Calculated properties

Calculations on the reaction O-WF3(OH)2* + H2O → O-WF2(OH)3* + HF (co-reactant's ligand exchange; following O-H* + WF6 → O-WF5* + HF and then O-WF5* + H2O → O-WF4(OH)* + HF and then O-WF4(OH)* + H2O → O-WF3(OH)2* + HF; the grafted W is bonded to one O of the surface) on α-cristobalite SiO2(101) with 4.9 single silanols per nm² (1.63 nm² cell) with r²SCAN+rVV10 yield a highest occupied level of the slab (after the step, with any gaseous product gone, relative to vacuum) of -8.02 eV, a lowest unoccupied level of the slab (after the step, with any gaseous product gone, relative to vacuum) of -4.00 eV and a change in the cell's outward dipole (after the step, with any gaseous product gone, from the surface before the step) of 0.61 e Å.